CTeO5 [P21/c] was studied in r2SCAN+rVV10, where its formation energy equals -1.11 eV/atom.
Within r2SCAN+rVV10, NbNF2 [Pnma] is found to have a density of 4.68 g/cm³, an energy above competing phases of 76 meV/atom and a cohesive energy of 5.73 eV/atom.
Within r2SCAN, TiVN2 [C2/c] is found to have a bulk modulus of 271 GPa.
NiTh4N3 [Cmcm] was studied in r2SCAN, where its volume equals 18.2 Å³/atom.
Within r2SCAN+rVV10, the (201) surface of cattierite (cobalt disulfide) is found to have a surface energy of 1.09 J/m2.
Ag2Ge2RuS5 [P1] was studied in r2SCAN+rVV10, where its density equals 5.27 g/cm³, its energy above competing phases equals 77 meV/atom, its cohesive energy equals 3.98 eV/atom and its states at Fermi level equals 0.08 per eV per atom.
W2RhZn [P4/nmm] was studied in r2SCAN, where its density equals 15.03 g/cm³, its energy above competing phases equals 165 meV/atom, its cohesive energy equals 5.79 eV/atom and its states at Fermi level equals 0.74 per eV per atom.
Within r2SCAN, La3O4 [R-3m] (remark: the magnetic order is undecided) is found to have a largest atomic moment of 0.08 μB, a magnetisation of 0.04 T and a size of the spin polarisation at Fermi level of 17 %.